Computed values

* SrAg2GaSi [I4mm]: SevenNet-0 (machine-learned potential) (remark: without LO-TO splitting) highest-frequency Γ mode without LO–TO splitting 250 cm⁻¹